Calculated properties

When Ni3InAs (Pmmn) is calculated with DFT-r2SCAN, the closest Ni–As contact distance is 2.37 Å and the closest Ni–In contact distance is 2.64 Å.
We ran DFT-r2SCAN on NaBaFeH6 (F-43m) and found that its calculated min. direct gap is 0.97 eV.
When YNb6Sn6 (Immm) is calculated with DFT-r2SCAN, the reflectance (λ = 450 nm) is 44 %, the reflectance (λ = 550 nm) is 48 %, the reflectance (λ = 633 nm) is 51 % and the reflectance (λ = 650 nm) is 52 %.
When Sr5Au5Zn2 (C2/m) is calculated with DFT-r2SCAN, the average QTAIM atomic volume of Sr is 20.5 Å³, the average QTAIM atomic volume of Au is 36.8 Å³ and the average QTAIM atomic volume of Zn is 20.9 Å³.
When Pb3O4 (red lead, P42/mbc) is measured, the band gap is 2.25 eV. We ran DFT-HSE06 on Pb3O4 (Pbam) and found that its calculated band gap is 1.87 eV.
We ran r²SCAN+rVV10 on Y8PtGe3Te4 (R-3m) and found that its reflectance (λ = 450 nm) is 35 %, its reflectance (λ = 550 nm) is 34 %, its reflectance (λ = 633 nm) is 37 % and its reflectance (λ = 650 nm) is 37 %.
We ran r²SCAN+rVV10 on RbNaGa2Cl8 (R-3) and found that its average QTAIM atomic volume of Rb is 28.9 Å³, its average QTAIM atomic volume of Na is 9.3 Å³, its average QTAIM atomic volume of Ga is 10.9 Å³ and its average QTAIM atomic volume of Cl is 32.3 Å³.
When Pr2AuP2O (C2/m) is calculated with DFT-r2SCAN, the lightness in the CIE L*a*b* color space is 67, the CIELAB a* is -3, the CIE 1976 b* coordinate is 0.00 and the CIELAB chroma C* is 3.
When Ag2(NO3)Cl (Pnma) is calculated with r²SCAN shifted to the HSE06 gap, the direct-transition absorption onset at α = 1 × 10⁴ cm⁻¹ is 3.77 eV, the calculated energy difference ΔE (absorption onset minus band gap) is 0.51 eV, the direct-transition absorption onset at α = 10 × 10⁴ cm⁻¹ is 3.97 eV, the direct optical absorption coefficient α at λ = 589 nm is 0.00 per μm and the ideal solar conversion efficiency of a 0.5 micron thick PV cell without phonon-assisted absorption is 0.3 %.
When YSc2GeC (P4/mmm) is calculated with DFT-r2SCAN, the barycentre of the filled part of the Ge 4p band referenced to the Fermi energy is -2.62 eV, the 2p orbital population per C atom (occupied states) is 3.5 and the barycentre of the filled part of the C 2p band referenced to the Fermi energy is -2.93 eV.
When RaNpO3 (Imma) is calculated with DFT-r2SCAN, the splitting between the top valence band and the next same-spin band is 0.00 eV.
When La4Ag2N (P21/m) is calculated with DFT-r2SCAN, the DOS at the Fermi level is 0.75 per eV per atom.